Calculated properties

Q: What does r2SCAN+SOC give for IrPdGe2 in Pmn2_1, #31 (remark: doubtful: it includes the strain energy of another functional's geometry)?
A: The formation energy is -0.40 eV per atom.

Task: estimate the DFT (r2SCAN) result for Sr5Al5Sn in P-6m2, #187.
Answer: a 5.831 Å and lattice constant c 10.80 Å

Q: What does AM05 give for Hf2CuGa in Fm-3m, #225?
A: The density of states within about 0.4 eV of the Fermi energy is 0.503 states/eV per atom.

Q: What does DFT (r2SCAN) give for the neutral point defect V(As) (next to 2 Hf, 3 La and 1 Zn) in LaZnHfAs3 in P2_1/m, #11 (24-atom supercell, referenced to the pure elements)?
A: The energy of formation is 2.58 eV.

Q: What does mBEEF give for Ti4NbVSi4 in P4/m, #83?
A: The reflectivity R(λ = 589 nm) is 50.92 %, the optical constant n at 589 nm is 3.250, the imaginary refractive index (589 nm) is 2.903, the optical constant n at 193 nm is 2.102 and the imaginary refractive index (193 nm) is 2.354.

Task: estimate the DFT-PBEsol result for the BaScAuS3 (110) surface in Cmcm, #63 (11.3 Å thick).
Answer: E_vac − E_VBM 5.09 eV

Task: estimate the DFT (r2SCAN) result for the neutral point defect V(Pd) in CoPdSi in P4/nmm, #129 (24-atom supercell, referenced to the pure elements).
Answer: energy of formation 2.12 eV

Task: estimate the r2SCAN+D3(BJ)-ATM result for the In5NP4 (11-20) surface in R3m, #160 (6.1 Å thick).
Answer: electron affinity 4.31 eV

Q: What does hybrid DFT (HSE06) give for the (10-10) surface of Y3Pt2AuZn3 in P-62m (18.9 Å film)?
A: The vacuum work function is 3.21 eV.

Q: What does DFT-PBEsol give for the neutral point defect V(Mg) in MgSc2Hf in R-3m, #166 (36-atom supercell, referenced to the pure elements) (remark: doubtful: it relaxed to a cell whose proportions differ from the given one's by over 8%)?
A: The energy of formation is 1.50 eV.

Q: What does HSE12 give for the neutral point defect Ge(i) in Ca3In4Ge2 in P31m, #157 (27 atoms per supercell)?
A: The density of states within about 0.4 eV of the Fermi energy is 0.281 states/eV per atom.

Task: estimate the DFT-PBEsol result for a neutral Na vacancy in CsNaTlBi in R3m (32-atom cell, from the pure elements).
Answer: energy of formation 1.04 eV

Task: estimate the HSEsol result for a neutral W vacancy (site 3 of 3) in HfW3N2 in P4mm (24-atom cell).
Answer: density of states within about 0.4 eV of the Fermi energy 0.345 states/eV per atom

Q: What does DFT (LDA) give for the neutral point defect V(Sb) in Zr2Sb in I4/mmm, #139 (30 atoms per supercell)?
A: The density of states within about 0.4 eV of the Fermi energy is 0.776 states/eV per atom.

Task: estimate the DFT-PBEsol result for Y2Co2Zn in P4/mbm.
Answer: a 6.687 Å and lattice constant c 3.949 Å

Task: estimate the PBEsol+DMFT result for Rh3Al4 in R-3m, #166.
Answer: maximum dynamically screened moment of a d shell in the paramagnetic state 0.040 μ_B and largest instantaneous d-electron local moment 1.117 μ_B